Simulation summary

scalar-relativistic LDA run on isolated neutral P–Ag diatomic system, lowest electronic state found, relative to the separated-atom limit (remark: not checked against measurements) finished: interaction energy at a separation of 0.6 Å = 741.1 eV, interaction energy at a separation of 0.7 Å = 452.5 eV, interaction energy at a separation of 0.8 Å = 279.2 eV, interaction energy at a separation of 0.9 Å = 167.9 eV, interaction energy at a separation of 1 Å = 101.9 eV, interaction energy at a separation of 1.1 Å = 62.43 eV